Calculated properties

crystal & symmetry & system & functional & result \\
\hline
Sr2PtNi3 & R-3m & - & WC & density of states within about 0.2 eV of the Fermi level 0.857 states/eV per atom \\
tetragonal HfTaGe & P4/nmm & at 7.5 GPa & GGA-PBEsol & density of states within about 0.2 eV of the Fermi level 0.345 states/eV per atom \\
rhombohedral TiNb₅Ge₃ & R3 & - & HSE & density of states within about 0.2 eV of the Fermi level 0.407 states/eV per atom \\
CoNi3S4 & P-43m & - & SOGGA & density of states within about 0.2 eV of the Fermi level 0.737 states/eV per atom; spin polarisation near the Fermi level 27.64 %; largest spin moment on one atom 0.880 μB \\